According to HSE, TaCu (P21/m) has a density of states within about 0.2 eV of the Fermi energy of 0.532 states/eV per atom and a ⟨v<sub>F</sub>⟩ of 4.346 10⁵ m/s.
According to GGA-PBEsol, Pd2CuSn (Fm-3m) (on the lattice of Ni2CuSn) has a density of states within about 0.2 eV of the Fermi energy of 0.326 states/eV per atom and a ⟨v<sub>F</sub>⟩ of 10.23 10⁵ m/s.
According to GGA-PBEsol, Pd<sub>6</sub>ReMg (I4mm, tetragonal) has a density of states within about 0.2 eV of the Fermi energy of 0.800 states/eV per atom.
According to r²SCAN, RuTi<sub>2</sub>Ge<sub>2</sub> (P4/mbm, tetragonal) has a density of states within about 0.2 eV of the Fermi energy of 0.528 states/eV per atom, a Voigt–Reuss–Hill shear modulus of 91.37 GPa, a Young's modulus E in the Hill approximation of 232.3 GPa, an elastic stiffness coefficient c<sub>11</sub> of 295.1 GPa, an elastic stiffness coefficient c<sub>12</sub> of 155.5 GPa and an elastic stiffness coefficient c<sub>13</sub> of 108.5 GPa.
At the rVV10 level, MnMoWV (P4<sub>2</sub>/mmc, tetragonal) shows a density of states within about 0.2 eV of the Fermi energy of 0.466 states/eV per atom.
According to vdW-DF-C09, TiNi6Al (Pmm2) has a density of states within about 0.2 eV of the Fermi energy of 0.858 states/eV per atom.
According to GGA-PBEsol, Nb<sub>2</sub>Ti (Cmcm, orthorhombic) has a density of states within about 0.2 eV of the Fermi energy of 1.532 states/eV per atom.
According to SCAN, Hg<sub>2</sub>Pb<sub>3</sub>S<sub>4</sub>Te (R3m, rhombohedral) has a density of states within about 0.2 eV of the Fermi energy of 0.089 states/eV per atom.
At the r²SCAN level, RuTa (P4/mmm, tetragonal) shows a density of states within about 0.2 eV of the Fermi energy of 0.915 states/eV per atom and a ⟨v<sub>F</sub>⟩ of 5.126 10⁵ m/s.
According to GGA-PBEsol, LaCa<sub>3</sub>Se<sub>4</sub> (Cmmm, orthorhombic) (in the Sr<sub>3</sub>LaSe<sub>4</sub> lattice) has a density of states within about 0.2 eV of the Fermi energy of 0.320 states/eV per atom.
At the GGA-PBEsol level, Y4Ag3Zn (P4/mmm) (-2% biaxial strain in the (001) plane) shows a density of states within about 0.2 eV of the Fermi energy of 0.735 states/eV per atom, an E<sub>strain</sub> of 4.587 meV atom⁻¹ and an average of the two in-plane principal stresses (tension taken as positive) of -1.686 GPa.
According to GGA-PBEsol, CuFe<sub>4</sub>Ta<sub>5</sub> (P4/mmm, tetragonal) (in the Hf<sub>5</sub>Fe<sub>4</sub>Cu lattice) has a density of states within about 0.2 eV of the Fermi energy of 0.833 states/eV per atom, a spin polarization ratio near the Fermi energy of 47.44 % and a maximum atom-resolved spin moment of 1.247 μ_B.